Calculated properties

Calculations on MoTaN [P4/nmm, #129] with r2SCAN meta-GGA yield a lattice constant a of 3.077 Å and a c of 7.815 Å. Experimentally, it has a = 3.081, c = 7.8 Å (Z phase, filled θ-CuTi type). With DFT (PBEsol), we obtain for Nb2Si25C27 [I-4m2, #119] (middle pair) a pair interaction energy (negative = attractive) of -0.066 eV. With DFT (PBEsol), we obtain for LuTeH [P-6m2, #187] a volume of 18 Å³ per atom. With mTASK, we obtain for TlKI2 [R-3m, #166] a calculated E_gap of 5.6 eV. With r2SCAN meta-GGA, we obtain for the (10-10) surface of Ta2Nb [P-3m1] (12.0 Å film) a calculated E_gap of 0.0 eV. Calculations on a neutral O vacancy (next to 1 Ga) in Sr4RuGaO8 [Cmmm] (28-atom cell) with HSE06 hybrid DFT (remark: not the ground state; doubtful) yield a calculated width of the largest electronic gap close to EF of 1.589 eV. With r2SCAN meta-GGA, we obtain for a neutral vacant aluminum site (VAl) in Al3Ti4 [Cmmm, #65] (28-atom cell, Al-rich) a formation enthalpy of 2.7 eV. Calculations on Ta4HfC5 [I4/m, #87] with DFT (PBEsol) yield an enthalpy of formation of -0.8 eV/atom. With r2SCAN meta-GGA, we obtain for V2La2SrBaO8 [Amm2, #38] an enthalpy of formation of -3.2 eV/atom. With r2SCAN meta-GGA, we obtain for the (1 0 0) facet of NiPt3 [I4/mmm, #139] (3.8 Å film) (remark: doubtful: it includes the strain energy of another functional's geometry) a specific surface energy of 2.1 J/m^2. With r²SCAN+rVV10, we obtain for a neutral Cu interstitial in InGaAl3As5 [Cm] (30-atom cell, from the pure elements) (remark: doubtful: it includes the strain energy of another functional's geometry) a formation enthalpy of 2.2 eV. With vdW-DF3-opt2, we obtain for a substitutional gold impurity at the silver site (AuAg) in 2H-AlAgO2 (1 in 8) a ΔE_sub of 0.2 eV. Calculations on a neutral vacant copper site (VCu) in Ti2CuO5 [C2/c, #15] (32-atom cell, from the pure elements) with DFT (PBEsol) yield a formation enthalpy of 1.9 eV. Calculations on the (1 0 0) facet of CrEuO3 [Pnma, #62] (8.1 Å film) with DFT (PBEsol) (remark: not the ground state) yield a net magnetization of 1.8 μB/atom. Calculations on In substituting for Zn (site 1 of 2) in MgZn4 [C2/m] (1 in 24) with r²SCAN-L (remark: doubtful) yield a density of electronic states g(E) within roughly 0.4 eV on either side of the Fermi level of 0.302 states/eV per atom. With DFT (PBEsol), we obtain for Fe5B2 [Cmmm, #65] a net magnetization of 1.4 μB/atom.